Formula & Symmetry & Theory & E$_{form}$ [eV atom⁻¹] \\
\hline
Hg$_{3}$SSe$_{2}$ & Cmc2$_{1}$ & PET-OMAD-S (machine-learned potential) & -0.20 \\